monoclinic Ga7Ir4La3 in #12 / r2SCAN / permittivity at 633 nm (ε1) -1.1 / permittivity at 633 nm (ε2) 21
Zr2PtZn in Amm2 / r2SCAN / permittivity at 633 nm (ε1) -4.9 / permittivity at 633 nm (ε2) 22
trigonal NiMoP8 in #163 / r2SCAN / permittivity at 633 nm (ε1) 9.8 / permittivity at 633 nm (ε2) 23
Ag15AuIn4 in P4/mmm / r2SCAN / permittivity at 633 nm (ε1) -20 / permittivity at 633 nm (ε2) 6.9
cubic RhWNb6 in #200 / r2SCAN / permittivity at 633 nm (ε1) -8.0 / permittivity at 633 nm (ε2) 36
tetragonal Al3GaAu4Sr2 in #115 / r2SCAN / permittivity at 633 nm (ε1) -14 / permittivity at 633 nm (ε2) 19
tetragonal Pd3WTi4 in #123 / r2SCAN / permittivity at 633 nm (ε1) -2.8 / permittivity at 633 nm (ε2) 19
rhombohedral Al2ZnPdSc4 in #166 / r2SCAN / permittivity at 633 nm (ε1) 0.41 / permittivity at 633 nm (ε2) 17
tetragonal GaCu2Y3 in #123 / r2SCAN / permittivity at 633 nm (ε1) -1.2 / permittivity at 633 nm (ε2) 16
C40 VGe2 / r2SCAN / permittivity at 633 nm (ε1) 7.9 / permittivity at 633 nm (ε2) 28
monoclinic Bi2AgBa2 in #12 / r2SCAN+rVV10 / permittivity at 633 nm (ε1) 9.9 / permittivity at 633 nm (ε2) 18
tetragonal Sn2IrNiLa in #129 / r2SCAN / permittivity at 633 nm (ε1) 1.2 / permittivity at 633 nm (ε2) 19